First-principles data

With HSE06 hybrid DFT, we obtain for Na4SrAs2 (#166) (remark: doubtful: it includes the strain energy of another functional's geometry) a formation energy of -0.7 eV/atom. Calculations on MgCuSe2 (#8) with LAK (remark: doubtful: it includes the strain energy of another functional's geometry) yield a formation energy of -0.7 eV/atom. With rev-vdW-DF2, we obtain for BaAs3 (#14) a formation energy of -0.6 eV/atom. With PET-OMAD-S (machine-learned potential), we obtain for Al4S4TeSe (Imm2) a formation energy of -0.9 eV/atom. Calculations on In4Ga3AlP8 (P-4m2) with DFT (PBEsol) yield a formation energy of -0.3 eV/atom. Calculations on SrLaN4 (#5) with DFT (PBEsol) yield a formation energy of -0.8 eV/atom. With DFT (PBEsol), we obtain for ordered MgGe0.5Si0.5N2 (#82) a formation energy of -0.9 eV/atom. With WC, we obtain for RuW3CN3 (#187) (remark: doubtful: it includes the strain energy of another functional's geometry) a formation energy of -0.1 eV/atom. With r2SCAN+SOC, we obtain for Rb2NaLuF6 (#87) a formation energy of -3.6 eV/atom. Calculations on Cu5SnSi (#123) with HSE06 hybrid DFT yield a formation energy of 0.0 eV/atom. Calculations on V3RuN (#221) with DFT-LDA yield a formation energy of -0.7 eV/atom. With r2SCAN meta-GGA, we obtain for NaIn2SbTe2 (#119) a formation energy of -0.6 eV/atom. Calculations on ScAl2F9 (#164) with RPA@r2SCAN yield a formation energy of -3.9 eV/atom. Calculations on ordered SnS0.25Se0.5Te0.25 (#160) with PET-OMAD-S (machine-learned potential) yield a formation energy of -0.4 eV/atom. Calculations on Sc2ZrIn (#25) with r2SCAN+SOC yield a formation energy of -0.3 eV/atom. Calculations on MgSnHg2S4 (#121) with HSE06 hybrid DFT yield a formation energy of -0.5 eV/atom. Calculations on CoNi3Pt2 (P3m1) with DFT-LDA (remark: doubtful: it includes the strain energy of another functional's geometry) yield a formation energy of 0.1 eV/atom. With PET-MAD-S 1.6 (machine-learned potential), we obtain for TaNbV3 (Cm) a formation energy of 0.0 eV/atom. With r2SCAN meta-GGA, we obtain for V2Ni3Pd (#25) a formation energy of -0.2 eV/atom. With PET-OMAD-S (machine-learned potential), we obtain for In2Te5 (#87) a formation energy of -0.2 eV/atom. Experimentally, In2Te5 (phase not stated) has a formation enthalpy of -191.7 kJ/mol. Calculations on ordered Rb2PdAs0.5P1.5 (#6) with r2SCAN meta-GGA yield a formation energy of -0.6 eV/atom. With PET-OMat-S (machine-learned potential), we obtain for BaSr2In3Sn3H3 (#146) a formation energy of -0.4 eV/atom. Calculations on ordered PbZr0.5Ti0.5O3 (#8) with MACE-MPA-0 (machine-learned potential) yield a formation energy of -2.5 eV/atom. Calculations on Ni5Pd (#155) with DFT (PBEsol) yield a formation energy of 0.1 eV/atom. Calculations on MoWO3 (#161) with DFT-LDA (remark: doubtful: it includes the strain energy of another functional's geometry) yield a formation energy of -2.1 eV/atom. Calculations on MnHg3Se4 (#111) with DFT (PBEsol) yield a formation energy of -0.2 eV/atom. Calculations on SnPbC2Si8 (#1) with DFT (PBEsol) yield a formation energy of 0.3 eV/atom. Calculations on Pt3Au2 (R-3m) with BEEF-vdW yield a formation energy of 0.0 eV/atom. With HSE06 hybrid DFT, we obtain for Zr4N (#221) (remark: doubtful: it includes the strain energy of another functional's geometry) a formation energy of -0.8 eV/atom. Calculations on Mg5ZrPd3Zn3 (Imm2) with SOGGA yield a formation energy of -0.4 eV/atom. Calculations on Pt3InSb (P-6m2) with HSE06 hybrid DFT yield a formation energy of -0.4 eV/atom. Calculations on Au2PdInSb (P3m1) with rVV10 yield a formation energy of -0.1 eV/atom.